[PET-OMat-S (machine-learned potential)] Ni3Ag in Pm-3m: v_L (polycrystal) = 5.182 km s⁻¹, speed of sound (shear waves, polycrystal) = 2.653 km s⁻¹, θ_D from the mean sound velocity = 382.2 K